Computed values

| Crystal | Space group | Functional | Result | experiment |
|---|---|---|---|---|
| NiMn2OsO6 | P21/c, #14 | r²SCAN+U | ρ 7.23 g/cm³; energy above the lowest-energy combination of other phases 76 meV per atom; D(E_F) 0.17 per eV per atom | - |
| NaMnF4 | Cmm2, #35 | r²SCAN+U | ρ 3.27 g/cm³; energy above the lowest-energy combination of other phases 36 meV per atom | - |
| PrMn2Si2 | I4/mmm, #139 | r2SCAN meta-GGA | ρ 5.65 g/cm³; energy above the lowest-energy combination of other phases -82 meV per atom; D(E_F) 0.61 per eV per atom | density = 5.94 g/cm³ (ThCr2Si2 type, powder, 293 K, from lattice constants, neutron diffraction) |
| ScF3 | P63/mmc | r²SCAN+rVV10 | ρ 2.79 g/cm³; energy above the lowest-energy combination of other phases 303 meV per atom; cohesive energy 5.70 eV/atom | ScF3 (Pm-3m): cohesive energy = 5.86 eV per atom (heats of formation); ScF3 (rhombohedral): density = 2.5 g/cm³ |
| Sr2MnO3Cl | P4/nmm | PBE+U | ρ 4.53 g/cm³; D(E_F) 0.14 per eV per atom | - |
| BaAu2Ge2 | I4/mmm, #139 | r2SCAN meta-GGA | ρ 9.83 g/cm³; energy above the lowest-energy combination of other phases 8 meV per atom; cohesive energy 3.85 eV/atom; D(E_F) 0.35 per eV per atom | - |
| CeB2C2 | I4/mcm | r2SCAN meta-GGA | ρ 5.55 g/cm³; energy above the lowest-energy combination of other phases -36 meV per atom; cohesive energy 6.83 eV/atom; D(E_F) 0.41 per eV per atom | - |
| Mg2As2O5 | C2/c, #15 | DFT (PBE) | ρ 2.90 g/cm³; cohesive energy 4.60 eV/atom | - |
| MgSnAsP | Pna21 | r2SCAN meta-GGA | ρ 3.92 g/cm³; energy above the lowest-energy combination of other phases 2 meV per atom; cohesive energy 3.22 eV/atom | - |
| LaCdSbO | P4/nmm, #129 | r²SCAN+rVV10 | ρ 7.11 g/cm³; energy above the lowest-energy combination of other phases -45 meV per atom; cohesive energy 4.74 eV/atom | - |
| SrMn2O4 | C2221, #20 | r²SCAN+U+rVV10 | ρ 5.32 g/cm³; energy above the lowest-energy combination of other phases 38 meV per atom | - |
| B1 scandium monoselenide | - | r²SCAN+rVV10 | ρ 5.11 g/cm³; cohesive energy 5.29 eV/atom; D(E_F) 0.585 per eV per atom | - |
| lithium scandate | I41/amd, #141 | r2SCAN meta-GGA | ρ 3.42 g/cm³; energy above the lowest-energy combination of other phases -79 meV per atom | - |
| Cr2AlB2 MAB phase | - | r2SCAN meta-GGA | ρ 5.40 g/cm³; energy above the lowest-energy combination of other phases -27 meV per atom; cohesive energy 4.98 eV/atom; D(E_F) 0.56 per eV per atom | - |
| Li7Pt2 | P-3m1, #164 | r2SCAN meta-GGA | ρ 5.75 g/cm³; energy above the lowest-energy combination of other phases 14 meV per atom; cohesive energy 2.87 eV/atom; D(E_F) 0.21 per eV per atom | - |
| LaRu3Be2 | P6/mmm, #191 | r2SCAN meta-GGA | ρ 8.35 g/cm³; cohesive energy 5.23 eV/atom; D(E_F) 0.63 per eV per atom | - |
| WMn5B4 | P41212, #92 | r2SCAN meta-GGA | ρ 8.81 g/cm³; energy above the lowest-energy combination of other phases 55 meV per atom; cohesive energy 5.22 eV/atom; D(E_F) 0.38 per eV per atom | - |
| EuIrCu | Imma | r2SCAN meta-GGA | ρ 12.77 g/cm³; energy above the lowest-energy combination of other phases -13 meV per atom; cohesive energy 4.79 eV/atom; D(E_F) 0.91 per eV per atom | - |
| Th(PO4)F | P21/c, #14 | r2SCAN meta-GGA | ρ 6.24 g/cm³; cohesive energy 6.48 eV/atom | - |
| Rb2NaYBr6 | Fm-3m | r²SCAN+rVV10 | ρ 3.67 g/cm³; energy above the lowest-energy combination of other phases 25 meV per atom; cohesive energy 3.64 eV/atom | - |
| Cs2AgBiF6 | I4/m, #87 | r²SCAN+rVV10 | ρ 5.78 g/cm³; cohesive energy 3.78 eV/atom | - |
| AgVCl3 | P63/mmc | r²SCAN+U+rVV10 | ρ 4.01 g/cm³; energy above the lowest-energy combination of other phases 234 meV per atom | - |
| Mn2TaMoO6 | P21/c, #14 | r²SCAN+U | ρ 7.06 g/cm³; energy above the lowest-energy combination of other phases 12 meV per atom | - |
| Li4PtCdGe2 | R3m, #160 | r2SCAN meta-GGA | ρ 6.67 g/cm³; energy above the lowest-energy combination of other phases 21 meV per atom | - |